When tetragonal Ag2AlGeS4 in I-4, No. 82 is calculated with r²SCAN shifted to the HSE06 gap, the zero-frequency electronic refractive index is 3.04, the optical dielectric constant is 9.23, the refractive index at 589 nm is 3.43, the long-wavelength birefringence is 0.429, the birefringence Δn at 589 nm is 0.227 and the energy at which direct absorption first reaches 1 per micrometre is 0.85 eV.

We ran hybrid DFT (HSE06) on rhombohedral LiTaTeO6 in R3, No. 146 and found that its theoretical band-gap energy is 4.30 eV.

We ran r²SCAN+rVV10 on triclinic ordered ReTe1.5Se0.5 in P-1, No. 2 and found that its theoretical band-gap energy is 0.57 eV.

When Sc8CSe3S4 in R-3m is calculated with DFT (r2SCAN), the plasma energy ħω_p is 3.02 eV, the rms band velocity at the Fermi level is 3.71 ×10⁵ m/s, the product of resistivity and mean free path is 22.0 ×10⁻¹⁶ Ω m², the plasma frequency along the direction where it is lowest is 2.96 eV, the maximum Drude plasma frequency is 3.12 eV and the resistivity–mean free path product along the best axis is 20.7 ×10⁻¹⁶ Ω m².

We ran DFT (r2SCAN) on trigonal RbLiGeF6 in P312, No. 149 and found that its electron effective mass for density of states calculations is 0.67 m0, its effective density of states in the conduction band at 300 K is 1.4e+19 per cm³, its energy distance from the lowest conduction band to the next is 2.68 eV, its hole effective mass m_p* is 36 m0, its DOS effective mass m*_DOS (holes) is 38 m0 and its N_v at 300 K is 5.8e+21 per cm³.

We ran GW (G₀W₀@r²SCAN) on rhombohedral ordered Mg0.2Cd0.8Te in R3m, No. 160 and found that its theoretical band-gap energy is 2.03 eV.

When tetragonal Pt5GaP in P4/mmm, No. 123 is calculated with DFT (r2SCAN), the ρ × λ (worst axis) is 42.6 ×10⁻¹⁶ Ω m².

When triclinic Gd4Hf3O12 in P-1, No. 2 is calculated with DFT (r2SCAN), the C44 is 86.4 GPa, the C55 is 80.1 GPa, the C66 is 87.1 GPa, the C14 is -7.6 GPa, the C15 is 6.8 GPa and the C16 is -4.6 GPa.

When K3V(PO4)2 in P-3m1 is calculated with hybrid DFT (HSE06), the theoretical direct band gap is 3.27 eV.

When rhombohedral Na3CrPu3S8 in R-3m, No. 166 is calculated with DFT (r2SCAN), the N(E_F) with SOC is 0.62 per eV per atom.

When rhombohedral Pb2SeI2 in R-3m, No. 166 is calculated with r²SCAN+rVV10, the I 5p-band center vs. VBM (occupied states) is -1.97 eV.

When tetragonal ordered Ba2.5Ca0.5Mg2 in P4/mmm, No. 123 is calculated with DFT (r2SCAN), the real dielectric function ε_1(633 nm) is -2.1 and the ε″(633 nm) is 11.

We ran DFT (r2SCAN) on SrMg4Ga2 in Cmmm and found that its average volume per atom is 23.7 Å³ per atom.

We ran r²SCAN+rVV10 on full-Heusler Sr2AuBi and found that its linear pressure coefficient of E_g is -32.5 meV/GPa, its theoretical slope of E_g versus the natural logarithm of volume is 1.33 eV, its theoretical rate of change of the minimum vertical gap with the natural logarithm of volume is -0.82 eV and its bulk modulus is 40.9 GPa.

We ran DFT (r2SCAN) on rhombohedral Sc4Pd3 in R-3m, No. 166 and found that its 3d-projected local density of states at the Fermi level per eV per scandium atom is 0.79 and its 4d-projected local density of states at the Fermi level per eV per palladium atom is 0.19.

We ran DFT (r2SCAN) on KCa12Si4O18(SO4)2F in R-3m and found that its S–O nearest-neighbor distance is 1.48 Å, its Si–O nearest-neighbor distance is 1.62 Å, its Ca–O nearest-neighbor distance is 2.26 Å, its Ca–F nearest-neighbor distance is 2.37 Å and its K–O nearest-neighbor distance is 2.90 Å.

We ran r²SCAN+rVV10 on monoclinic Na2CeGeSe4 in P2/m, No. 10 and found that its b-axis electron effective mass is 7.5 m0.

When tetragonal Ta2VMn3 in P4/mmm, No. 123 is calculated with DFT (r2SCAN), the Ta 5d orbital occupancy per atom is 4.0, the occupied Ta 5d band center relative to the Fermi level is -2.91 eV, the V 3d orbital occupancy per atom is 3.9, the occupied V 3d band center relative to the Fermi level is -2.21 eV, the Mn 3d orbital occupancy per atom is 6.0 and the occupied Mn 3d band center relative to the Fermi level is -1.94 eV.

We ran r²SCAN+rVV10 on monoclinic Ba2CeBe2As4 in C2/m, No. 12 and found that its average volume per atom is 24.6 Å³ per atom.

We ran DFT (r2SCAN) on rhombohedral PdPtCu2 in R3m, No. 160 and found that its R(450 nm) is 59 %, its R(550 nm) is 62 %, its R(633 nm) is 66 % and its R(650 nm) is 66 %.

We ran DFT (r2SCAN) on monoclinic Zr2GaSn in P21/m, No. 11 and found that its elastic shear modulus is 60.5 GPa, its E is 154 GPa, its negative ratio of transverse to axial strain is 0.27, its ρ_calc is 7.30 g/cm³, its bulk modulus is 113 GPa and its universal anisotropic index is 1.3.

When monoclinic Na2C6O6S2Cl4·2H2O in P21/c, No. 14 is calculated with r²SCAN+rVV10, the enthalpy of formation is -0.90 eV/atom.

When tetragonal LaPdCuGe2 in I-4m2, No. 119 is calculated with DFT (r2SCAN), the average volume per atom is 18.9 Å³ per atom.

When orthorhombic Y6Ag5In in Cmmm, No. 65 is calculated with DFT (r2SCAN), the interband part of Im ε(ω) at a photon energy of 0.5 eV is 75, the interband part of Im ε(ω) at a photon energy of 0.75 eV is 45, the interband part of Im ε(ω) at a photon energy of 1 eV is 23, the interband part of Im ε(ω) at a photon energy of 1.25 eV is 15, the interband part of Im ε(ω) at a photon energy of 1.5 eV is 11 and the interband part of Im ε(ω) at a photon energy of 2 eV is 9.5.